First-principles data

r2SCAN meta-GGA gives Ga₂Si₂O₇ (#15) a bulk modulus of 129 GPa.